r²SCAN run on Si8BC6N [P-42m, No. 111] finished: computed bandgap = 1.15 eV
r²SCAN run on TlBO2 [R-3] finished: computed bandgap = 3.17 eV
HSE06 run on aluminum antimonate [P21212, No. 18] finished: computed bandgap = 4.03 eV
DD-r2SCANH with spin-orbit coupling run on barium hexafluorostannate [R-3, No. 148] finished: computed bandgap = 11.20 eV